Calculated properties

formula; space group; method; electron effective mass along [001] [mₑ]; electron effective mass along b [mₑ]; a-axis electron effective mass [mₑ]
C4H9FNO3P; P2_12_12_1; r2SCAN+rVV10; 0.96; 1.1; 1.1